Task: estimate the r2SCAN meta-GGA result for orthorhombic TiMo2Sn [Ama2, orthorhombic].
Answer: lightness (L*) 81, a* 0.00, b* (CIELAB color) -1 and C* (CIELAB color) 1

Q: What does r2SCAN+rVV10 give for tetragonal CsLi2SeBr [I4mm, tetragonal]?
A: The in-plane electron effective mass m*ab is 0.45 m0 and the conduction-band effective mass along c is 0.49 m0.